* AgSiF6 [P-1], sheet, 1 layer: vdW-DF-cx energy of cleavage 0.56 J m-2
* C2 Hf1 Si1 [P6_3mc], As on the C site (As(C)) (next to 1 Hf and 3 Si), (0001) biaxial strain ε_∥ = +0.8% (ordered-cell indexing), 25% As: r²SCAN calculated E_LUMO − E_HOMO 0.000 eV